{"compound": "Ni4Mn2Ba3As6", "space_group": "I4mm, no. 107", "method": "DFT-r2SCAN", "net moment [μB per atom]": 0.00}
{"compound": "Ni3Mo2P", "space_group": "P63/mmc, no. 194", "method": "DFT-r2SCAN", "net moment [μB per atom]": 0.21}